First-principles data

r²SCAN+rVV10 gives the (100) surface of tetragonal ordered Mg0.4Cd0.6Se (I-4m2, no. 119) a surface energy per unit area of 0.54 J/m2.
DFT (r2SCAN) gives the (10-17) surface of geikielite (magnesium titanate) (R-3, no. 148) a surface energy per unit area of 1.19 J/m2.
DFT (r2SCAN) gives the (100) surface of Ni3AuN (Pm-3m) a surface energy per unit area of 1.56 J/m2.
DFT (r2SCAN) gives the (11-20) surface of trigonal Ir3CuGa6 (P3m1, no. 156) a surface energy per unit area of 1.29 J/m2.
DFT (r2SCAN) gives the (010) surface of monoclinic Zn24Se6S17 (Pm, no. 6) a surface energy per unit area of 0.45 J/m2.
DFT (r2SCAN) predicts that the (01-11) surface of CsY2Si2Te2 (P-3m1) has a surface energy per unit area of 0.38 J/m2.
DFT (r2SCAN) predicts that the (101) surface of monoclinic AlB2P3 (Cc, no. 9) has a surface energy per unit area of 1.21 J/m2.
DFT (r2SCAN) gives the (10-14) surface of rhombohedral MgHfAs2 (R-3m, no. 166) a surface energy per unit area of 0.60 J/m2.
r²SCAN+rVV10 predicts that the (-112) surface of triclinic (C3AsN3F8)3(C3AsN3IF7) (P1, no. 1) has a surface energy per unit area of 0.14 J/m2.
DFT (r2SCAN) gives the (001) surface of orthorhombic Ni2PdGa3 (Cmmm, no. 65) (non-spin-polarized) a surface energy per unit area of 1.41 J/m2.
DFT (r2SCAN) gives the (112) surface of tetragonal Pd2AuIn (I4/mmm, no. 139) a surface energy per unit area of 1.13 J/m2.
DFT (r2SCAN) gives the (210) surface of cubic ZrNi4Cd (F-43m, no. 216) (non-spin-polarized) a surface energy per unit area of 2.22 J/m2.